{"compound": "Ti5Si3C", "space_group": "P63/mcm", "system": "(10-10) surface", "method": "r²SCAN", "workfunction [eV]": 4.57}
{"compound": "K2CoCr4O14·2H2O", "space_group": "P-1", "method": "HSE06", "calculated E_g^dir [eV]": 2.67}